At the ωB97M-V//ωB97X-D3(BJ) level, gaseous Ga(OEt)2 (name: diethoxogallium) shows a change in the cation's energy on relaxing from the neutral's geometry of -1.24 eV and a change in the anion's energy on relaxing from the neutral's geometry of -0.64 eV.
According to ωB97M-V//ωB97X-D3(BJ), gaseous AlCl(OSiH3) (name: chloro(siloxo)aluminium) has a change in the cation's energy on relaxing from the neutral's geometry of -1.15 eV and a change in the anion's energy on relaxing from the neutral's geometry of -0.56 eV.
At the ωB97M-V//ωB97X-D3(BJ) level, gaseous TaHCl3 (name: trichlorohydridotantalum) shows a change in the cation's energy on relaxing from the neutral's geometry of -0.42 eV and a change in the anion's energy on relaxing from the neutral's geometry of -0.27 eV.
At the ωB97M-V//ωB97X-D3(BJ) level, gaseous HfHF3 (name: trifluorohydridohafnium) shows a change in the cation's energy on relaxing from the neutral's geometry of -0.89 eV.
At the ωB97M-V//ωB97X-D3(BJ) level, gaseous TaF2 (name: tantalum difluoride) (remark: a ground state's spin is unsure) shows a change in the cation's energy on relaxing from the neutral's geometry of -0.54 eV and a change in the anion's energy on relaxing from the neutral's geometry of -0.01 eV.
According to ωB97M-V//ωB97X-D3(BJ), gaseous HfCl3(NiPr2) (name: trichloro(diisopropylamido)hafnium) has a change in the cation's energy on relaxing from the neutral's geometry of -0.50 eV.
According to ωB97M-V//ωB97X-D3(BJ), gaseous Al(NEtMe2) (name: (ethyldimethylamine)aluminium) has a change in the cation's energy on relaxing from the neutral's geometry of -0.06 eV.
According to ωB97M-V//ωB97X-D3(BJ), gaseous SiH2Me2 (name: dimethylsilane) has a change in the cation's energy on relaxing from the neutral's geometry of -1.03 eV.
According to ωB97M-V//ωB97X-D3(BJ), gaseous TaEt (name: ethyltantalum) has a change in the cation's energy on relaxing from the neutral's geometry (the cation is rearranged) of -0.21 eV and a change in the anion's energy on relaxing from the neutral's geometry of -0.07 eV.
At the ωB97M-V//ωB97X-D3(BJ) level, gaseous SiF2ClI (name: chlorodifluoroiodosilane) shows a change in the cation's energy on relaxing from the neutral's geometry of -0.39 eV.
At the ωB97M-V//ωB97X-D3(BJ) level, gaseous Ga(OH)2 (name: dihydroxogallium) shows a change in the cation's energy on relaxing from the neutral's geometry of -1.05 eV and a change in the anion's energy on relaxing from the neutral's geometry of -0.48 eV.
According to ωB97M-V//ωB97X-D3(BJ), gaseous ReI3 (name: rhenium triiodide) has a change in the cation's energy on relaxing from the neutral's geometry of -0.36 eV and a change in the anion's energy on relaxing from the neutral's geometry of -0.51 eV.
According to ωB97M-V//ωB97X-D3(BJ), gaseous Mn(OAc)2 (name: bis(acetato)manganese) has a change in the cation's energy on relaxing from the neutral's geometry of -1.64 eV.
According to ωB97M-V//ωB97X-D3(BJ), gaseous Al(O)Me (name: methyloxoaluminium) has a change in the cation's energy on relaxing from the neutral's geometry of -0.24 eV and a change in the anion's energy on relaxing from the neutral's geometry of -0.49 eV.
At the ωB97M-V//ωB97X-D3(BJ) level, gaseous Zn(NEtMe)2 (name: bis(ethylmethylamido)zinc) shows a change in the cation's energy on relaxing from the neutral's geometry of -0.29 eV.
At the ωB97M-V//ωB97X-D3(BJ) level, gaseous MoCl5(NHMe2) (name: pentachloro(dimethylamine)molybdenum) (remark: a ground state's spin is unsure) shows a change in the cation's energy on relaxing from the neutral's geometry of -0.10 eV.
According to ωB97M-V//ωB97X-D3(BJ), gaseous SiCl2Br (name: bromodichlorosilyl radical) has a change in the cation's energy on relaxing from the neutral's geometry of -1.23 eV and a change in the anion's energy on relaxing from the neutral's geometry of -1.01 eV.
According to ωB97M-V//ωB97X-D3(BJ), gaseous MoF5(NHtBu) (name: (tert-butylamido)pentafluoromolybdenum) (remark: the ion is at best metastable) has a change in the cation's energy on relaxing from the neutral's geometry of -1.01 eV.
At the ωB97M-V//ωB97X-D3(BJ) level, gaseous TMCTS (name: 2,4,6,8-tetramethylcyclotetrasiloxane) shows a change in the cation's energy on relaxing from the neutral's geometry of -0.84 eV.
According to ωB97M-V//ωB97X-D3(BJ), gaseous HfCp2Br2 (name: dibromobis(cyclopentadienyl)hafnium) has a change in the cation's energy on relaxing from the neutral's geometry of -0.19 eV and a change in the anion's energy on relaxing from the neutral's geometry of -0.34 eV.
According to ωB97M-V//ωB97X-D3(BJ), gaseous AlBr3(NHMe2) (name: tribromo(dimethylamine)aluminium) has a change in the cation's energy on relaxing from the neutral's geometry of -0.68 eV.
At the ωB97M-V//ωB97X-D3(BJ) level, gaseous SbMe2 (name: dimethylantimony) shows a change in the cation's energy on relaxing from the neutral's geometry of -0.05 eV and a change in the anion's energy on relaxing from the neutral's geometry of -0.05 eV.
At the ωB97M-V//ωB97X-D3(BJ) level, gaseous BS (name: boron monosulfide) shows a change in the cation's energy on relaxing from the neutral's geometry of -0.16 eV and a change in the anion's energy on relaxing from the neutral's geometry of -0.10 eV.
According to ωB97M-V//ωB97X-D3(BJ), gaseous WF (name: tungsten monofluoride) has a change in the cation's energy on relaxing from the neutral's geometry of -0.21 eV and a change in the anion's energy on relaxing from the neutral's geometry of -0.01 eV.